Q: What does HSE06-D3(BJ)//r2SCAN+rVV10 give for the reaction Y(OCH3)2* + F* + CH3OH(g) → Y(OCH3)3* + HF(g) at a top Y atom (originally bonded to 8 F) on YF3 (010) (simulation cell with a 1.66 nm² cross-section parallel to the surface) (remark: not checked against measurements; a state may be metastable)?
A: The ΔE of ligand uptake is 0.88 eV.

Q: What does ωB97M-V/C-PCM//B3LYP-D4 give for the Si–Br cleavage reaction of SiH3-Br with OH⁻ in water (extra explicit H2O: 3, etchant: 1 mol/L, pathway: direct, no adduct) (remark: this method missed its lab check; no saddle was found, so a constrained structure stands in for it; in ωB97M-V/SMD it lies below a neighboring minimum, so is no barrier from that side)?
A: The G(TS) − G(separated reactants) at 25 °C for forming Si-O, breaking Si-Br and transferring H is 33.2 kJ mol⁻¹.

Q: What does rev-vdW-DF2//r2SCAN+rVV10 give for an inhibitor layer of butyltrihydroxysilane (bound by Si(nBu)(OH)3 + OH* → SiC4H11O3* + H2O) on amorphous HfO2 with 6.7 OH per nm² (1.19 nm² cell) (remark: r2SCAN+rVV10 missed its lab check on layers' densities and losses; one patch of a glass that a learned potential made; sensitive to the site; some protons have moved)?
A: The θ_sat, until sites run out or further molecules gain over 1.3 eV less than the first is 4.2 molecules per nm².

Q: What does ωB97M-V with measured sublimation enthalpies give for the reaction Rh(acac)(cod)(g) + 3/4 CH3CH2OH(g) → Rh(s) + 7/4 CH2CO(g) + 5 C2H4(g) + CO(g) (acac: acetylacetonate, cod: 1,5-cyclooctadiene) (remark: this method missed its lab check)?
A: The ΔrH(298 K) is 5.03 eV.

Q: What does transition-state theory on r2SCAN+rVV10 give for the reaction HfCl4 → HfCl3* + Cl* at a full inhibitor layer of 3-hexyne (bound by hexyne → C6H9* + ½ H2; 3.3 per nm²), less one molecule per cell, on bare Mo(110) (1.54 nm² cell, gas at 10 Pa) (remark: not checked against measurements; from a constrained structure, not a true saddle; the rate leaves out the wait in a deeper state, so may be far too fast; the top may be a constrained point on the way into the layer; with estimated vibrations)?
A: The Arrhenius activation energy referenced to the adsorbed state at 250 °C is 0.24 eV, the lg(A/s⁻¹) for the forward reaction of the adsorbed reactant, T = 250 °C is 12.8, the decadic logarithm of the rate coefficient in s⁻¹ for reaction out of the adsorbed state at 250 °C is 10.6, the base-10 logarithm of the reverse rate coefficient in s⁻¹ at 250 °C is -4.6 and the log10 of the reaction probability per surface collision at 250 °C is -1.8.

Task: estimate the B2GP-PLYP-D3(BJ)//ωB97X-D3(BJ) result for the dipolar dissociation (DD) channel e⁻ + SnHI → I⁻ + [SnH]⁺ + e⁻ (gas phase) (remark: not checked against measurements).
Answer: 0 K thermochemical threshold energy 7.10 eV

Task: estimate the transition-state theory on optB88-vdW//r2SCAN+rVV10 (no better than guessing on published processes) result for the initial uptake of tricarbonyl(trimethylenemethane)ruthenium after the inhibitor butylphosphonic acid (100 Pa; a layer with a one-molecule gap in each cell wherever it stays) on clean C54 TiSi2(001) versus amorphous SiO2 with 4.1 OH groups per nm² (precursor gas at 10 Pa) (remark: r2SCAN+rVV10 missed its lab check on sticking probabilities; first steps on ideal surfaces, not a film's selectivity; one patch of a glass that a learned potential made; the reference surface relaxed to a lower form; the slab has a lower form; this approach missed its lab check on selectivity; uptake on SiO2 may be too high; uptake on TiSi2(001) is rough).
Answer: log10 of the uptake rate on TiSi2(001) over that on SiO2 at 150 °C -2.3 and log10 of the uptake rate on TiSi2(001) over that on SiO2 at 250 °C -1.9

Q: What does PBEsol ΔSCF on r2SCAN+rVV10 geometries give for a surface Ru atom (bonded to 6 Al and 4 Ru, and to 2 C and Ni of the adsorbate; 0.2 Å above the adsorbate-free surface's top heavy atom; one of 2 alike) beside intact adsorbed NiCp2 on clean RuAl(110) surface (surface coverage 1.00 nm⁻²) (remark: its lab check passed, but had no case like this; partly dissociated, with a bond stretched by over 18%)?
A: The ΔEB(Ru 3d5/2) relative to the substrate line is 0.37 eV.

Q: What does transition-state theory on r2SCAN+rVV10 give for MoOCl4 adsorbed on a full inhibitor layer of aniline (bound by aniline → C6H6N* + ½ H2; 4.5 per nm²) on clean TiN(100) surface (cell footprint 1.78 nm²) (remark: not checked against measurements; its electronic state is in doubt; the adsorbed precursor is ionized, so this holds only at about one per cell; with estimated vibrations)?
A: The Arrhenius activation energy of molecular desorption at 400 °C is 1.29 eV, the log10 of the pre-exponential for desorption of the adsorbed molecule without reaction, in s⁻¹, at 400 °C is 16.6, the lg(k_des/s⁻¹), molecular desorption, T = 250 °C is 4.1, the lg(k_des/s⁻¹), molecular desorption, T = 400 °C is 6.9 and the lg(k_des/s⁻¹), molecular desorption, T = 550 °C is 8.6.

Q: What does optB86b-vdW give for bilayer H-MoTe2 at 0° twist with the stacking sequence AbA BcB (out-of-plane pressure of 4 GPa, stacking labeled bottom to top, anions in uppercase) (remark: not checked against measurements)?
A: The electrostatic potential of the top vacuum region relative to the bottom one is -102.4 mV, the wavenumber of the rigid-layer shear mode is 25.7 cm⁻¹, the layer-breathing mode (LBM) frequency for rigid layers is 40.7 cm⁻¹, the energy separation of the two uppermost valence bands at the K point is 129 meV and the electrostatic potential offset Δφ of the upper layer relative to the lower (averaged over atomic positions) is -96.1 mV.

Task: estimate the ωB97M-V//ωB97X-D3(BJ) result for the gas-phase dissociative electron attachment e⁻ + SnH(NMe2) → Sn(NMe2) + H⁻ (remark: not checked against measurements).
Answer: 0 K thermochemical threshold energy 1.96 eV

Task: estimate the RPBE//rev-vdW-DF2 result for CCHCHCHC adsorbed on the Al/Rh-terminated RhAl(110) surface (remark: the same calculation in rev-vdW-DF2 missed its lab check).
Answer: E_form using CH4 gas and H2 gas as references 7.86 eV